Simulation summary

We ran transition-state theory on r²SCAN+rVV10 on the reaction Ru(dmbd)(CO)3 → Ru(dmbd)(CO)2* + CO* (Ru(dmbd)(CO)3 = tricarbonyl(2,3-dimethylbutadiene)ruthenium) at a full inhibitor layer of butanal (bound by butanal → C4H7O* + ½ H2; 3.8 per nm²) on bare Ru(0001) (1.57 nm² cell, gas at 10 Pa) (remark: not checked against measurements; an unconfirmed saddle; the inhibitors move aside, over an unknown barrier; the top may be a constrained point on the way into the layer; with estimated vibrations) and found that its Arrhenius activation energy for reaction from the adsorbed state (250 °C) is 1.23 eV, its log10 of the pre-exponential factor for the reaction from the adsorbed state in s⁻¹ at 250 °C is 11.7, its common logarithm of the forward reaction rate coefficient (per second, from the adsorbed state) at 250 °C is -0.1, its log10 of the reverse rate constant in s⁻¹ at 250 °C is -1.8 and its log10 of the forward rate per site in s⁻¹ at 250 °C, ignoring the reverse reaction is -9.6. We ran transition-state theory on r²SCAN+rVV10 on the reaction F* + SiMe3(NMe2) → NMe2* + SiMe3F (SiMe3(NMe2) = (dimethylamino)trimethylsilane) on amorphous HfO2 with 6.7 F per nm² (1.19 nm² cell, gas at 10 Pa) (remark: this method missed its lab check on sticking probabilities; one patch of a glass that a learned potential made; the slab has a lower form) and found that its Arrhenius activation energy for reaction from the adsorbed state (250 °C) is 1.58 eV, its log10 of the pre-exponential factor for the reaction from the adsorbed state in s⁻¹ at 250 °C is 12.9, its common logarithm of the forward reaction rate coefficient (per second, from the adsorbed state) at 250 °C is -2.3, its log10 of the reverse rate constant in s⁻¹ at 250 °C is 6.1 and its log10 of the reactive sticking coefficient at 250 °C is -8.1. When the reaction NH2* + EtSH → SEt* + NH3 (EtSH = ethanethiol) on amorphous Si3N4 with 4.3 NH2 and 4.3 NH per nm² (1.16 nm² cell, gas at 10 Pa) is calculated with transition-state theory on rev-vdW-DF2//r²SCAN+rVV10 (remark: this method missed its lab check on sticking probabilities; its edge-sharing tetrahedra may be unusually reactive; one patch of a glass that a learned potential made; the slab has a lower form), the Arrhenius activation energy for reaction from the adsorbed state (250 °C) is 1.08 eV, the common logarithm of the forward reaction rate coefficient (per second, from the adsorbed state) at 250 °C is 1.4, the log10 of the reverse rate constant in s⁻¹ at 250 °C is 0.8 and the log10 of the reactive sticking coefficient at 250 °C is -10.1. When the reaction O-H* + MoO2Cl2 → O-MoO2Cl* + HCl at a full inhibitor layer of (3-aminopropyl)triethoxysilane (bound by APTES + H* → SiC7H18NO2* + C2H6O; 1.4 per nm²), less one molecule per cell, on amorphous SiO2 with 4.1×10¹⁴ OH/cm² (supercell area 1.45 nm², p_gas = 10 Pa) is calculated with transition-state theory on ωB97M-V//r²SCAN+rVV10 (remark: not checked against measurements; one patch of a glass that a learned potential made; the slab has a lower form; with estimated vibrations), the Arrhenius activation energy for reaction from the adsorbed state (400 °C) is 1.29 eV, the common logarithm of the forward reaction rate coefficient (per second, from the adsorbed state) at 400 °C is 3.6, the log10 of the reverse rate constant in s⁻¹ at 400 °C is 8.0 and the log10 of the reactive sticking coefficient at 400 °C is -5.2. When the reaction Mo(cht)(CO)2* + H2 → Mo(cht)(CO)2(H2) (which leaves the surface) on amorphous Al2O3 with 7.2 OH per nm², carrying the product of Mo(cht)(CO)3 → Mo(cht)(CO)2* + CO (1.11 nm² cell, gas at 10 Pa) is calculated with transition-state theory on rev-vdW-DF2//r²SCAN+rVV10 (remark: not checked against measurements; one patch of a glass that a learned potential made; the slab has a lower form), the Arrhenius activation energy for reaction from the adsorbed state (250 °C) is 0.83 eV, the common logarithm of the forward reaction rate coefficient (per second, from the adsorbed state) at 250 °C is 3.8, the log10 of the reverse rate constant in s⁻¹ at 250 °C is 9.8, the E_a,des of the gaseous product at 250 °C (Arrhenius) is 0.80 eV, the log10 of the desorption rate constant of the gaseous product in s⁻¹ at 250 °C is 10.8 and the log10 of the reactive sticking coefficient at 250 °C is -9.2. When the reaction Mo(NMe2)4 → C8H23MoN4* + H* (by C-H scission; Mo(NMe2)4 = tetrakis(dimethylamido)molybdenum) at a full inhibitor layer of acetic acid (bound by AcOH → C2H3O2* + ½ H2; 7.4 per nm²) on bare W(110) (1.48 nm² cell, gas at 10 Pa) is calculated with transition-state theory on optB88-vdW//r²SCAN+rVV10 (remark: not checked against measurements; from a constrained structure, not a true saddle; the inhibitors move aside, over an unknown barrier; with estimated vibrations), the Arrhenius activation energy for reaction from the adsorbed state (250 °C) is 4.87 eV, the common logarithm of the forward reaction rate coefficient (per second, from the adsorbed state) at 250 °C is -38.4 and the log10 of the reactive sticking coefficient at 250 °C is -51.2. When the reaction C6H6 → C6H5* + H* (by C-H scission, on the surface's metal atoms) on clean (100) surface of TiN (supercell area 1.16 nm², p_gas = 10 Pa) is calculated with transition-state theory on r²SCAN+rVV10 (remark: this method missed its lab check on sticking probabilities; its electronic state is in doubt), the Arrhenius activation energy for reaction from the adsorbed state (250 °C) is 1.71 eV, the log10 of the pre-exponential factor for the reaction from the adsorbed state in s⁻¹ at 250 °C is 13.0, the common logarithm of the forward reaction rate coefficient (per second, from the adsorbed state) at 250 °C is -3.4, the log10 of the reverse rate constant in s⁻¹ at 250 °C is 5.8 and the log10 of the reactive sticking coefficient at 250 °C is -12.1.